First-principles data

With r2SCAN, we obtain for an O atom (bonded to 1 In and 3 Zn; 3.00 Å from the defect) at interstitial H (charge -1; as H on metal; nearest metals In at 1.8 Å, Zn at 1.8 Å, In at 3.0 Å, Zn at 3.1 Å and Zn at 3.2 Å) in amorphous In-Ga-Zn oxide (In:Ga:Zn = 2:1:2) (remark: such values missed their lab check; a learned potential made the glass; usually not the lowest form at this charge) an oxygen-17 quadrupolar coupling C_Q of -2.60 MHz and a η_Q of 0.73.
Calculations on the wet-etch reaction in which H3PO4 in water breaks the Si-Si bond of silicon modeled as a Si(SiH3)(OH)2-SiH3 cluster (associative alternative to the lowest reaction path identified, at 1 M etchant with 3 more explicit waters) with LC-ωPBE-D3(BJ)/SMD//B3LYP-D4 (remark: this method missed its lab check) yield an activation free energy at 25 °C (largest rise from the reactants or any earlier minimum) of 110.3 kJ mol⁻¹.
With HSE06 on r2SCAN geometries, we obtain for F-43m 3C-SiC with 1.56% Te occupancy of the Si site (7.6×10²⁰ cm⁻³) (periodic charge-neutral doping, pristine r2SCAN lattice constants, SOC not included) (remark: this method missed its lab check) a computed host band gap change from the same number of free electrons alone (jellium countercharge, no dopant atoms) of -0.058 eV, an electron effective mass from the plasma frequency (undoped host in jellium, same n) of 0.357 m0 and an unscreened free-carrier plasma energy of the undoped crystal with as many electrons and a uniform neutralising background of 2.41 eV.
With LDA, we obtain for ZrO2 (polar orthorhombic Pca2₁) doped with Bi on 12.5% of the cation sublattice and charge-balanced by vacancies on 3.12% of O sites (at zero stress, single quasirandom Zr28Bi4O62 supercell without domain walls, tensor axes: 1 long axis, 3 along P (P = 0 in fluorite)) (remark: not checked against measurements) a clamped-film piezoelectric coefficient d33,f along c of -5.70 pm/V.
Calculations on AlH2(CH3CH(CH3)O) adsorbed on Al-terminated γ-TiAl(110) with detailed balance with unit sticking on r2SCAN+rVV10//rev-vdW-DF2 (remark: the same calculation in rev-vdW-DF2 missed its lab check on binding energies; some starts fell apart, so it may be short-lived; the slab's lower magnetic state isn't used) yield a log10 k_des(200 °C) in s⁻¹ of -9.3, a log10 k_des(300 °C) in s⁻¹ of -4.5 and a log10 k_des(400 °C) in s⁻¹ of -1.2.
Calculations on H transfer from adsorbed EtCpH to the Rh(211) surface to form adsorbed EtCp (EtCpH: 1-ethylcyclopentadiene) with RPBE//rev-vdW-DF2 yield a forward barrier E_a,fwd, referenced to the adsorbed reactant of 0.64 eV and an E_TS relative to the gas-phase reactant of -0.65 eV.
Calculations on silicon substituting for nitrogen in w-aluminum nitride (charge -1, atom: N with 4 Al at 1.85 to 1.90 Å, 3.2 Å from the defect) with r2SCAN ΔSCF (remark: such values missed their lab check) yield a N 1s core-electron binding energy shift (ΔCEBE) relative to the pristine lattice of -0.73 eV, a N 1s initial-state CLS vs. defect-free bulk of -0.66 eV and a final-state relaxation contribution to the N 1s BE shift from the perfect-lattice value of -0.07 eV.
Calculations on an O atom (bonded to 2 In and 2 Ga; to 1 In and 2 Ga without the defect; 3.03 Å from the defect) at interstitial H (charge -1; as a hydroxyl; nearest metals Ga at 2.5 Å, Ga at 2.6 Å, In at 2.8 Å, Ga at 3.1 Å and Ga at 3.1 Å) in amorphous In-Ga-Zn oxide (In:Ga:Zn = 2:1:1) with r2SCAN (remark: such values missed their lab check; a learned potential made the glass; it may ionize in a larger cell; metals trap two of the electrons, and in HSE06 such forms are almost never as stable as charge +1; includes a lasting rearrangement of the glass) yield an oxygen-17 quadrupolar coupling C_Q of 3.39 MHz and a η_Q of 0.70.
With PBEsol ΔSCF on r2SCAN+rVV10 geometries, we obtain for a C atom (in a molecule with no bond to the surface; bonded to 3 H and Si; one of 3 alike) of intact adsorbed SiMe3(NEt2) on a-SiO2 (4.1 OH/nm²) (at a coverage of 0.69/nm²) (remark: not checked against measurements; one small patch, and a learned potential made the glass; the surface is metastable, as it has a lower form; at best metastable, as a reacted form is lower) a core-level C 1s binding-energy shift (relative to C bonded to 3 H and Si in gaseous SiMe3(NEt2)) of -0.14 eV.
Calculations on (111)-oriented polar orthorhombic Hf0.5Zr0.5O2 (space group Pca2_1) between short-circuited (0001)-oriented ruthenium electrodes (cation-ordered monodomain film of 6 cation layers, hcp Ru strained to the film lattice, sharp interfaces, P relative to cubic fluorite, top interface with 1/4 excess O per terminal cation, P toward the top electrode) with LDA on r2SCAN+rVV10 geometries (remark: not checked against measurements; includes any change in the interface's reconstruction) yield an O insertion energy at the stoichiometric interface (μ_O from O2 at 0 K, no correction applied) of -3.57 eV per O added.
With LDA on PBEsol geometries, we obtain for a random distribution of Si on the Ti sublattice of titanium nitride (TiN) in Fm-3m (24% of Ti sites, equivalent to 12.0 per 100 total lattice sites) an electronic density of states at the Fermi energy, N(E_F) of 0.37 states/(eV atom).
Calculations on the reaction Hf(NMe2)4 → C8H23HfN4* + H* (by C-H scission; Hf(NMe2)4 = tetrakis(dimethylamido)hafnium) at a full inhibitor layer of butanethiol (bound by BuSH → C4H9S* + ½ H2; 5.4 per nm²), less one molecule per cell, on bare (111) face of platinum (1.67 nm² supercell) with optB88-vdW//r2SCAN+rVV10 (remark: not checked against measurements; a product has no bond to the surface, and might desorb) yield a ΔE_r for forming the adsorbed products from the non-interacting reactants of 0.19 eV.
Calculations on a C vacancy near the interface of SiO2 on the polar faces of 4H-SiC (6.4 Å into the 4H-SiC from interface 1, the Si face, (0001), of 4H-SiC against SiO2, at a site bonded to 4 Si) with HSE06 (remark: one site in one model; this method missed its lab check) yield a +1/0 CTL referenced to the VBM of amorphous SiO2 of 3.70 eV, a trap level (+1/0) below E_C of a-SiO2 of 3.77 eV, a defect level (0/-1) above E_V of 4H-SiC of 2.70 eV, an E_CBM − ε(0/-1) in 4H-SiC of 0.43 eV, a 0/-1 CTL referenced to the VBM of amorphous SiO2 of 4.78 eV and a trap level (0/-1) below E_C of a-SiO2 of 2.69 eV.
With HSE06 ΔSCF on r2SCAN geometries, we obtain for an O atom (neighbours Ga at 1.91 Å (which has 4 O), In at 2.05 Å (5 O), In at 2.25 Å (5 O), In at 2.65 Å (6 O)) in amorphous InGaZnO4 of low density (4.75 g/cm³) (defect-free, quenched sample 2) (remark: not checked against measurements; a learned potential made the glass) a core-electron binding energy shift ΔCEBE of O 1s from the O mean in the defect-free film of -0.04 eV.
Calculations on MoCp adsorbed on Mo(110) precovered with 10.7 O per nm² (surface cell area 1.12 nm²) with RPBE//rev-vdW-DF2 (remark: the same calculation in rev-vdW-DF2 missed its lab check on clean surfaces; the layer has a lower arrangement that the search missed) yield a formation energy with Mo(s), CH4(g) and H2(g) as reference states of 6.28 eV.
With harmonic transition-state theory on optB88-vdW//rev-vdW-DF2, we obtain for the elementary step AlH(CH3)I* + * → Al(CH3)I* + H* on Al3Ti(110) with Al termination (remark: the same calculation in rev-vdW-DF2 missed its lab check on barriers) a base-10 logarithm of the forward reaction rate constant in s⁻¹ at 200 °C of 9.5, a base-10 logarithm of the forward reaction rate constant in s⁻¹ at 300 °C of 10.2, a base-10 logarithm of the forward reaction rate constant in s⁻¹ at 400 °C of 10.6, a base-10 logarithm of the per-site reverse rate constant in s⁻¹ at 300 °C and unit coverages of 10.5 and a log10 of the reactive sticking coefficient at 300 °C of 0.0.